DFT results

When Te substituting for Bi in IrAgBi2O8 (P2/m) (1 in 4) is calculated with DFT (PBEsol), the near-Fermi-level density of states (DOS, window half-width ≈ 0.4 eV) is 0.430 states/eV per atom.

When InRh<sub>2</sub>V<sub>2</sub> (I4/mmm) is calculated with HSE06 hybrid DFT, the theoretical electronic band gap is 0.00 eV.

When CuPt<sub>3</sub>Y<sub>2</sub> (10-10) (P6<sub>3</sub>/mmc) (slab thickness = 14.1 Å) is calculated with DFT (PBEsol), the near-Fermi-level density of states (DOS, window half-width ≈ 0.2 eV) is 0.562 states/eV per atom.

When Gd<sub>3</sub>S<sub>4</sub> (I-43d) is calculated with M06-SX, the maximum spin magnetic moment on a single atom is 7.021 μ_B.

We ran HSE06 hybrid DFT on BiAu<sub>4</sub>Ca<sub>2</sub>Ba<sub>2</sub>Sb<sub>3</sub> (Cm) and found that its theoretical electronic band gap is 0.00 eV.

We ran AM05 on a W atom occupying a Zr lattice site in cubic barium zirconate (Pm-3m) (substituted fraction x = 1/8) (remark: doubtful: the moment doesn't fit the electron count, so bands are partly filled on this k-mesh) and found that its net spin magnetic moment per cell is 1.332 μ_B and its maximum spin magnetic moment on a single atom is 0.888 μ_B.

When Al<sub>3</sub>AgY<sub>3</sub>Ge<sub>2</sub> (10-10) (P-62m) (slab thickness = 6.0 Å) is calculated with HSE06 hybrid DFT, the near-Fermi-level density of states (DOS, window half-width ≈ 0.2 eV) is 0.175 states/eV per atom.

When a nanosheet of InSb<sub>2</sub>Se (R3m) (1 layer thick) is calculated with HSEsol, the theoretical electronic band gap is 0.00 eV.

We ran r²SCAN+SOC on Al substituting for Ga in Hf2Mn3Ga (P63/mmc) (1 in 6) (remark: doubtful: it includes the strain energy of another functional's geometry) and found that its energy of substitution is 0.05 eV.

When a nanosheet of Hf<sub>2</sub>SiAsTe<sub>2</sub> (P-4m2) (2-layer) is calculated with HSE06+D3(BJ), the near-Fermi-level density of states (DOS, window half-width ≈ 0.2 eV) is 0.183 states/eV per atom.

We ran r2SCAN meta-GGA on NiPtHf<sub>2</sub>Si<sub>2</sub> (11-20) (R3m) (slab thickness = 8.3 Å) and found that its E<sub>vac</sub> − E<sub>CBM</sub> is 3.90 eV.

When Sn<sub>2</sub>Ag<sub>5</sub>Au<sub>5</sub> (C2/m) is calculated with HSE06 hybrid DFT, the near-Fermi-level density of states (DOS, window half-width ≈ 0.4 eV) is 0.237 states/eV per atom.